Calculated properties

Tris(tert-butoxy)(hydroxy)silane adsorbed on a full inhibitor layer of aniline (bound by aniline → C6H6N* + ½ H2; 1.9 per nm²), less one molecule per cell, on bare Ru(0001) (1.57 nm² cell) was studied in optB88-vdW//r²SCAN+rVV10 (remark: not checked against measurements), where its molecular adsorption energy (negative if bound) equals -1.83 eV.
Within transition-state theory on rev-vdW-DF2//r²SCAN+rVV10, the reaction [C6H5S]* + MoCl5 → Cl* + [C6H5S]MoCl4* at a full inhibitor layer of benzenethiol (bound by PhSH → C6H5S* + ½ H2; 2.8 per nm²) on TiN (100), bare (1.78 nm² periodic slab, gas held at 10 Pa) (remark: not checked against measurements; from a constrained structure, not a true saddle; no saddle was found; with estimated vibrations) is found to have a log10 of the forward rate per site in s⁻¹, ignoring the reverse reaction (400 °C) of 4.1.